First-principles data

Task: estimate the r2SCAN+rVV10 result for a Cl atom (in Cl3Si; bonded to Si; one of 3 alike) of the adsorbed product of the step Ge-H* + SiCl4 → Ge-SiCl3* + HCl on 2×1-reconstructed Ge(100) slab with both atoms of every dimer singly H-terminated (surface concentration Γ = 0.78 nm⁻²) (remark: the product may have lower forms).
Answer: bond length Cl-Si 2.06 Å and height above the adsorbate-free surface's top heavy atom 2.0 Å